* Sc(cyclo[CCHCHCHCH])CpCl adsorbed on Sc/Si-terminated ScSi(010) (axes c < a < b): RPBE//rev-vdW-DF2 (remark: the same calculation in rev-vdW-DF2 missed its lab check) ΔE_form (ref. Sc(s), CH4(g), HCl(g), H2(g)) 8.37 eV